DFT results

N dopant at the O site of amorphous In-Ga-O with cation ratio In:Ga = 1:5, O site, d(O–Ga) = 1.91, 2.06, 2.07 Å and d(O–In) = 2.33 Å in the defect-free cell; HSE06 (relaxed in HSE06) (remark: a learned potential made the glass; not checked against measurements, and a related check on crystals missed; one site in one model); reaction energy ΔE for V_O (charge 0) + ½N2 → filled site (charge -1) with EF at the conduction band minimum (negative if favourable): -0.75 eV; reaction energy ΔE for V_O (charge +2) + ½N2 → filled site (charge -1) with EF at the conduction band minimum (negative if favourable): -1.12 eV
N dopant at the O site of amorphous In-Zn-O with cation ratio In:Zn = 2:1, O site, first-shell In at 2.10, 2.18, 2.26 and 2.26 Å in the undefected cell; HISS (remark: a learned potential made the glass; not checked against measurements, and a related check on crystals missed; one site in one model); reaction energy ΔE for V_O (charge 0) + ½N2 → filled site (charge -1) with EF at the conduction band minimum (negative if favourable): 0.68 eV; reaction energy ΔE for V_O (charge +2) + ½N2 → filled site (charge -1) with EF at the conduction band minimum (negative if favourable): 0.75 eV
N dopant at the O site of amorphous In-Zn-O with cation ratio In:Zn = 1:5, O site, d(O–Zn) = 1.96, 1.98, 2.00 Å and d(O–In) = 2.23 Å in the defect-free cell; r2SCAN meta-GGA (remark: a learned potential made the glass; not checked against measurements, and a related check on crystals missed; one site in one model; in a larger cell the conduction band may take its electrons); reaction energy ΔE for V_O (charge 0) + ½N2 → filled site (charge -1) with EF at the conduction band minimum (negative if favourable): 0.50 eV; reaction energy ΔE for V_O (charge +2) + ½N2 → filled site (charge -1) with EF at the conduction band minimum (negative if favourable): 0.78 eV
F occupying the oxygen site in amorphous 2:1:3 In-Ga-Zn oxide, mean value over the sites; HSE06 hybrid DFT (remark: a learned potential made the glass; not checked against measurements; the sites that gave a value needn't be typical); reaction energy ΔE for V_O (charge +2) + ½F2 → filled site (charge +1) with EF at the conduction band minimum (negative if favourable): -4.32 eV